Simulation summary

A (10-10) slab of wurtzite CdS (space group P6_3mc, No. 186) (10.9 Å film) was studied in PBE0@PBE, where its calculated band gap Eg equals 2.98 eV. Experiment gives bulk CdS (P63mc) a band gap of 2.42 eV (bulk).